Calculated properties

cristobalite-like germanium diselenide (I4̄2d) was studied in AFQMC on cohesion (against r²SCAN+rVV10), where its AFQMC correction to the cohesive energy equals -0.07 eV/atom.

Within r2SCAN, Fe2NiB (Pnma) is found to have a formation energy of -0.15 eV/atom.

ordered Hg₀.₇₅Zn₀.₂₅Se (I4̄2m) was studied in r²SCAN+rVV10, where its compression modulus equals 55 GPa.

Within r²SCAN+rVV10, Ac1 F6 V1 (R3̄) (remark: the magnetic order is undecided) is found to have a largest local moment of 1.51 μB, a volume magnetization μ_0M of 0.23 T and an energy advantage of parallel spin alignment over the best alternative arrangement of 0.0 meV per magnetic atom.

Within HSE06, Co1 O4 Sb1 (I4₁md) is found to have a calculated bandgap of 3.49 eV.

Tb4N2Se3 (C2/m) was studied in PBE, where its formation energy equals -1.81 eV/atom.

Within r²SCAN+U, Mo1 O3 Sc1 (R3c) is found to have a net spin moment of 0.00 Bohr magnetons per atom.

Within r²SCAN+U, Cr1 O6 Sc1 V2 (P1) is found to have a formation energy of -2.81 eV/atom.

Au1 Bi2 Lu3 Tm3 (P6̄2m) was studied in r2SCAN, where its modulus of rigidity (G) equals 32.5 GPa and its Young's modulus (Y) equals 83.9 GPa.

Within rev-vdW-DF2, Pd1 S6 Ta2 (C2/m) is found to have a net spin moment of 0.00 Bohr magnetons per atom.

Within r2SCAN, rubidium hexafluoroniobate (R3̄) is found to have an ε_elec from r2SCAN of 2.19.

Al1 N6 W3 (C2/m) was studied in r2SCAN, where its compression modulus equals 324 GPa.